First-principles data

trigonal Mo4S5Se3 in P3m1, +2.4% equibiaxial strain in (0001)
functional: PBE+D3(BJ)
remark: doubtful: the gap is so narrow that the bands may be inverted
electron band mass: 0.74 m₀

trigonal SnGeS4 in P-3m1, +3.38% shear, axes [11-20] and [0001]
functional: mBJ
remark: doubtful
electron band mass: 0.50 m₀

monoclinic AlInSc4N6 in C2/m
functional: PBE
electron band mass: 0.47 m₀

orthorhombic PbF2, +2.4% equibiaxial strain in (001)
functional: GLLB-SC
electron band mass: 0.77 m₀

monoclinic SiGe5N8 in Pm, +0.75% equibiaxial strain in (010)
functional: BLYP
electron band mass: 0.30 m₀

4H-SiC, (11-20) biaxial strain, ε_∥ = +2%, ε_⊥ = 0
functional: PBE
electron band mass: 0.36 m₀
expt.: unstrained SiC (4H, P63mc): electron mass 0.36 m_e (300 K)

monoclinic SrGe2SiS5 in Cm
functional: PBE
electron band mass: 1.49 m₀

rhombohedral CrInO3 in R3c
functional: r2SCAN+rVV10
electron band mass: 0.39 m₀

CdSnO3 in Cm
functional: LDA
remark: doubtful: the gap is so narrow that the bands may be inverted
electron band mass: 0.14 m₀

orthorhombic AgAuCsCl3 in Ama2, +1.2% equibiaxial strain in (001)
functional: BLYP
electron band mass: 0.88 m₀

orthorhombic Zr2CaSrO6 in Pmm2
functional: PBE
electron band mass: 0.66 m₀

baddeleyite-type TaNO
functional: PBE
electron band mass: 0.81 m₀

rhombohedral TaNbLi2O6 in R3
functional: PBE
remark: doubtful
electron band mass: 2.70 m₀

Pb2ZrSnSe6 in Cm, +1.5% shear strain between [100] and [010]
functional: PBE
electron band mass: 0.59 m₀

orthorhombic AlBN2 in Pmc21
functional: LDA
electron band mass: 0.70 m₀

CuAu-I GaAlAs2
functional: PBEsol
electron band mass: 0.06 m₀

NaBaTiNbO6 in F-43m
functional: PBEsol
electron band mass: 0.47 m₀

orthorhombic tridymite (SiO2) in C2221, -1.5% axial strain in the [010] direction
functional: GLLB-SC
electron band mass: 0.60 m₀
expt.: SiO2 (amorphous): electron mass 0.5 m_e (film, tunnelling effective mass, thermally grown thin oxide, Fowler-Nordheim tunnelling)

trigonal Al2YLaO6 in P-3m1
functional: r2SCAN
electron band mass: 0.41 m₀

KAuO2 in Cmcm, +2% uniaxial strain along [001]
functional: PBE
remark: doubtful: the k-points may have missed a band edge, or a crossing of bands
electron band mass: 1.22 m₀

monoclinic Lu4O3S3 in Cm
functional: revPBE+D3(BJ)
electron band mass: 1.18 m₀

monoclinic AlGaSb2 in Cm, ε = +1.6% along [001], all other strain components zero
functional: PBE
electron band mass: 0.08 m₀

SnSi4C5 in R3m
functional: PBEsol
electron band mass: 0.33 m₀

trigonal ZnPbSe2 in P3m1, at 1 GPa
functional: PBE
electron band mass: 0.36 m₀